Computed values

According to PW91, a neutral Y vacancy in LaYO3 (P3m1) (30-atom cell, from the pure elements) (remark: doubtful: it includes the strain energy of another functional's geometry) has a formation energy of 12.87 eV.

At the HSE03 level, a neutral missing indium atom (site 2 of 2) in AlYIn₂N₄ (P3m1, no. 156) (under +1.5% of biaxial strain in the (0001) plane (on the ordered crystal's own axes), 32-atom cell) (remark: doubtful) shows a theoretical largest energy gap near the Fermi level of 0.775 eV.

According to DFT (PBE), CdPbSSe(112̄0) surface (R3m, no. 160) (8.5 Å film) has an average nearest-neighbor distance of 2.585 Å, a z_max − z_min of the slab's atomic positions of 6.542 Å and a shortest interatomic contact of 2.442 Å.

According to MACE-MPA-0 (machine-learned potential), BiFe₂Ta₂Sb (P4̄m2, no. 115) has an energy relative to the composition-weighted average of TaFeSb and TaFeBi in their F4̄3m forms of -0.674 meV per atom.

According to PBE+D3(BJ), a 2D slab of titanium disulphide (P3̄m1, no. 164) (5 layers) has a work function φ of 5.83 eV.

According to DFT (PBEsol), a neutral missing scandium atom (site 2 of 2) in Sc₄GaYN₆ (P2/m, no. 10) (24-atom cell) has a maximum atom-resolved spin moment of 0.067 μB.

At the DFT-LDA level, a 2D slab of BiSnSbTe₄ (R3m, no. 160) (2 layers) (remark: doubtful) shows an ionization energy of 4.93 eV.

At the r2SCAN meta-GGA level, rock-salt scandium(III) nitride(001) surface (Fm3̄m, no. 225) (6.8 Å film) (remark: doubtful: it includes the strain energy of another functional's geometry) shows a surface energy of 1.38 J/m2.

At the PBE+D3(BJ) level, Ga substituting for W (site 2 of 2) in NbW2MoSe8 (Pmm2) (1 in 4) shows a substitution energy E_sub of 2.88 eV.

According to LAK, AlBAs₂(112̄0) surface (R3m, no. 160) (9.1 Å film) has a theoretical minimum direct band gap of 1.151 eV.

According to SCAN, a (001) slab of naquite (iron monosilicide) (8.9 Å film) (remark: doubtful: it includes the strain energy of another functional's geometry) has a surface energy of 2.85 J/m2.

At the DFT (PBEsol) level, InBNP(112̄0) surface (R3m, no. 160) (8.5 Å film) shows a theoretical minimum direct band gap of 0.177 eV.